Calculated properties

When Ba$_2$MgSnTe$_4$ (No. 10) is calculated with r2SCAN meta-GGA, the mass per unit volume is 5.28 g/cm3, the energy above the convex hull of competing phases is 104 meV per atom and the cohesive energy is 3.55 eV atom⁻¹.

We ran r2SCAN+rVV10 on Ba4AlSe5 (P-1) and found that its mass per unit volume is 4.62 g/cm3 and its cohesive energy is 4.62 eV atom⁻¹.

When TlGa11Sb12 (P3m1) is calculated with r2SCAN+rVV10, the mass per unit volume is 5.78 g/cm3, the energy above the convex hull of competing phases is 20 meV per atom and the cohesive energy is 3.04 eV atom⁻¹.

We ran r2SCAN+rVV10 on Rh2ZnIn (Fm-3m) and found that its mass per unit volume is 10.88 g/cm3, its energy above the convex hull of competing phases is -9 meV per atom, its cohesive energy is 4.51 eV atom⁻¹ and its electronic density of states at the Fermi level N(E$_F$) is 0.31 per eV per atom.

When Ba$_3$MgSn$_3$ (No. 59) is calculated with r2SCAN meta-GGA, the mass per unit volume is 5.06 g/cm3, the energy above the convex hull of competing phases is 14 meV per atom, the cohesive energy is 3.28 eV atom⁻¹ and the electronic density of states at the Fermi level N(E$_F$) is 0.19 per eV per atom.

We ran r2SCAN+rVV10 on Ba$_6$P$_2$S$_3$ (No. 164) and found that its mass per unit volume is 4.31 g/cm3, its energy above the convex hull of competing phases is 84 meV per atom and its cohesive energy is 4.54 eV atom⁻¹.

When Cu2Cd2Zn5GeS10 (C2) is calculated with r2SCAN+rVV10, the mass per unit volume is 4.46 g/cm3, the energy above the convex hull of competing phases is 17 meV per atom and the cohesive energy is 3.46 eV atom⁻¹.

We ran r2SCAN+rVV10 on SbPS$_3$ (No. 14) and found that its mass per unit volume is 3.37 g/cm3, its energy above the convex hull of competing phases is 59 meV per atom and its cohesive energy is 3.35 eV atom⁻¹.

When Ba$_3$GeI$_2$ (No. 12) is calculated with r2SCAN meta-GGA, the mass per unit volume is 4.56 g/cm3, the energy above the convex hull of competing phases is -38 meV per atom and the cohesive energy is 3.53 eV atom⁻¹.

We ran r2SCAN+rVV10 on CuCoTe$_2$ (No. 156) and found that its mass per unit volume is 7.44 g/cm3, its cohesive energy is 3.48 eV atom⁻¹ and its electronic density of states at the Fermi level N(E$_F$) is 0.488 per eV per atom.

Experiment gives BaSi2O5 (Pnma) a density of 3.73 g/cm³. When sanbornite (BaSi$_2$O$_5$) is calculated with r2SCAN meta-GGA, the mass per unit volume is 3.76 g/cm3, the energy above the convex hull of competing phases is -8 meV per atom and the cohesive energy is 6.37 eV atom⁻¹.

We ran r2SCAN meta-GGA on AuPS (No. 62) and found that its mass per unit volume is 6.66 g/cm3, its energy above the convex hull of competing phases is -8 meV per atom and its cohesive energy is 3.45 eV atom⁻¹.

When Rh$_2$Ti$_3$Se$_7$S (No. 8) is calculated with r2SCAN meta-GGA, the mass per unit volume is 5.81 g/cm3, the energy above the convex hull of competing phases is 16 meV per atom and the cohesive energy is 4.56 eV atom⁻¹.

When V2O5 (Pmmn) is measured, the density is 3.357 g/cm³ and the cohesive energy is 5.68 eV per atom (atomization enthalpy at 298 K, from measured heats, thermochemical cycle). When V$_2$O$_5$ (No. 85) is calculated with r2SCAN+rVV10, the mass per unit volume is 3.58 g/cm3, the energy above the convex hull of competing phases is -63 meV per atom and the cohesive energy is 5.95 eV atom⁻¹.

When Si$_{22}$BAsO$_{48}$ (No. 5) is calculated with r2SCAN meta-GGA, the mass per unit volume is 2.75 g/cm3, the energy above the convex hull of competing phases is 25 meV per atom and the cohesive energy is 6.34 eV atom⁻¹.

When Y8Ir (P-3m1) is calculated with DFT (PBEsol), the mass per unit volume is 5.54 g/cm3 and the electronic density of states at the Fermi level N(E$_F$) is 1.62 per eV per atom.

When PbSi2O5 (Pnma) is calculated with r2SCAN meta-GGA, the mass per unit volume is 4.52 g/cm3, the energy above the convex hull of competing phases is 58 meV per atom and the cohesive energy is 5.85 eV atom⁻¹.

When V$_2$Mo$_4$O$_{17}$ (No. 2) is calculated with r2SCAN meta-GGA, the mass per unit volume is 4.00 g/cm3, the energy above the convex hull of competing phases is 22 meV per atom and the cohesive energy is 5.66 eV atom⁻¹.

When Tm$_3$Bi$_{13}$O$_{24}$ (No. 1) is calculated with r2SCAN meta-GGA, the mass per unit volume is 9.43 g/cm3 and the energy above the convex hull of competing phases is 35 meV per atom.

When NbNiAg (No. 129) is calculated with r2SCAN meta-GGA, the mass per unit volume is 9.42 g/cm3, the energy above the convex hull of competing phases is 199 meV per atom, the cohesive energy is 4.58 eV atom⁻¹ and the electronic density of states at the Fermi level N(E$_F$) is 0.52 per eV per atom.

We ran r2SCAN meta-GGA on Mn$_5$Ge$_3$ (No. 193) and found that its mass per unit volume is 7.30 g/cm3, its energy above the convex hull of competing phases is -32 meV per atom, its cohesive energy is 3.67 eV atom⁻¹ and its electronic density of states at the Fermi level N(E$_F$) is 0.41 per eV per atom.

When Y$_4$Hf$_5$N$_{10}$ (No. 12) is calculated with r2SCAN meta-GGA, the mass per unit volume is 9.03 g/cm3, the energy above the convex hull of competing phases is 19 meV per atom, the cohesive energy is 7.02 eV atom⁻¹ and the electronic density of states at the Fermi level N(E$_F$) is 0.17 per eV per atom.

When Rh$_2$SnTe (No. 14) is calculated with r2SCAN+rVV10, the mass per unit volume is 10.08 g/cm3, the energy above the convex hull of competing phases is 23 meV per atom, the cohesive energy is 4.86 eV atom⁻¹ and the electronic density of states at the Fermi level N(E$_F$) is 0.40 per eV per atom.

When NbNiSi (No. 62) is calculated with r2SCAN meta-GGA, the mass per unit volume is 7.43 g/cm3, the energy above the convex hull of competing phases is -47 meV per atom, the cohesive energy is 6.01 eV atom⁻¹ and the electronic density of states at the Fermi level N(E$_F$) is 0.61 per eV per atom.